Simulation summary

rhombohedral Ni2AuSn4(10-11) surface [R-3m, rhombohedral], film 10.9 angstroms in thickness by SG4 => workfunction 4.22 eV
half-Heusler ScNiBi(110) surface [F-43m, cubic], film 6.5 angstroms in thickness by r2SCAN => workfunction 3.87 eV
Ni4GeSi [Pmn21], (100) surface, 7.5 Å film by r2SCAN => workfunction 4.98 eV
TiRuRhZn, slab cut parallel to the (110) plane, approximately 8 Å thick by r2SCAN => workfunction 4.53 eV
monoclinic CoNi2Al4(100) surface [C2/m, monoclinic], film 13.1 angstroms in thickness by WC (remark: doubtful: the k-mesh, or the interpolation on it, may be too coarse) => workfunction 4.08 eV
LaBr2 [R3m], sheet, 1 layer by r²SCAN+D3(BJ) => workfunction 4.11 eV
monoclinic Tc2P3(100) surface [C2/m, monoclinic], film 10.2 angstroms in thickness by HSE06 => workfunction 5.19 eV
Co3PtPd2, slab cut parallel to the (100) plane, about 11 Å thick, orientation given in the ordered crystal's axes, with copper in place of the outermost palladium by r2SCAN => workfunction 4.31 eV
SrNiSiN [P4/nmm], (100) surface, 5.6 Å film by HSE06 => workfunction 3.16 eV
Co2AgCu [R3m], (11-20) surface, 5.2 Å film by r²SCAN+rVV10 => workfunction 4.36 eV
rhombohedral Sc4Pd2Ag(0001) surface [R-3m, rhombohedral], film 7.4 angstroms in thickness by MGGAC => workfunction 2.81 eV
hexagonal TiRhAs(10-10) surface [P-62m, hexagonal], film 22.3 angstroms in thickness by r²SCAN+SOC => workfunction 3.91 eV
tetragonal Ti2Pd2InBi(110) surface [I-42d, tetragonal], film 4.4 angstroms in thickness by WC => workfunction 3.91 eV
trigonal Ta10Ge7(10-11) surface [P-31m, trigonal], film 8.4 angstroms in thickness by r2SCAN => workfunction 3.98 eV
tetragonal WPt3Cu2(110) surface [P4/mmm, tetragonal], film 5.9 angstroms in thickness by LDA => workfunction 5.23 eV
trigonal BaYPt2P2(11-20) surface [P-3m1, trigonal], film 4.1 angstroms in thickness by HSE06 => workfunction 3.58 eV
PtAg3 [I4/mmm], (100) surface, 8.1 Å film by LDA => workfunction 5.08 eV
Sc3Sb2S [P-3m1], (11-20) surface, 3.9 Å film by HSE06 => workfunction 3.69 eV
MnB4, slab cut parallel to the (010) plane, thickness ~11 Å, C replacing the outermost B atoms by HSE06 (remark: doubtful) => workfunction 5.73 eV
Ta2MoSi2 [P4/mbm], (100) surface, 13.1 Å film by N12 => workfunction 4.26 eV
tetragonal Ir8Cu(100) surface [I4/mmm, tetragonal], film 4.0 angstroms in thickness by r2SCAN => workfunction 4.86 eV
VRu, slab cut parallel to the (110) plane, thickness ~13 Å, Pt replacing the outermost Ru atoms by vdW-DF-cx => workfunction 5.14 eV
hexagonal ordered Sc2Ga0.5Al0.5N(11-20) surface [P-6m2, hexagonal], film 4.8 angstroms in thickness by r2SCAN => workfunction 3.19 eV
Cu2TiTe3, I substituting for Te (next to 3 Cu and 2 Ti) in a sheet, 8.33% I by HSE06 (remark: doubtful) => workfunction 4.12 eV